According to DD-PBE0 on HSE06 geometries, the F_{O}-Va_{O} complex in α-quartz silicon(IV) oxide [P3221] (charge 0, spin 1/2, about C1 symmetry, nucleus: O with 2 Si at 1.62 to 1.65 Å, 1.65 Å from the atom with the most spin, the lower in isotropic coupling's size of 2 such) has a ¹⁷O isotropic hyperfine coupling constant of -13.4 MHz, an electron–nuclear dipolar coupling constant T for ¹⁷O (A∥ = A_iso + 2T) of -10.9 MHz, an e²qQ/h for ¹⁷O of -4.97 MHz and a net unpaired spin inside the atomic Voronoi polyhedron of 0.061 electrons.
At the DD-PBE0 on HSE06 geometries level, Si_{Hf} in monoclinic hafnium dioxide [P21/c] (charge -1, spin 1/2, about C1 symmetry, nucleus: O with 3 Hf at 2.05 to 2.15 Å, 2.74 Å from the atom with the most spin) shows a ¹⁷O isotropic hyperfine coupling constant of -29.9 MHz, an electron–nuclear dipolar coupling constant T for ¹⁷O (A∥ = A_iso + 2T) of -2.98 MHz, an e²qQ/h for ¹⁷O of -0.85 MHz and a net unpaired spin inside the atomic Voronoi polyhedron of 0.036 electrons.
According to DD-PBE0 on HSE06 geometries, Zr_{Al} in sapphire (aluminium oxide) (charge 0, spin 1/2, about C1 symmetry, nucleus: O with 3 Al at 1.80 to 1.95 Å and 1 Zr at 2.07 Å, 2.07 Å from the atom with the most spin) has a ¹⁷O isotropic hyperfine coupling constant of -1.39 MHz, an electron–nuclear dipolar coupling constant T for ¹⁷O (A∥ = A_iso + 2T) of -6.27 MHz, an e²qQ/h for ¹⁷O of 2.31 MHz and a net unpaired spin inside the atomic Voronoi polyhedron of 0.067 electrons.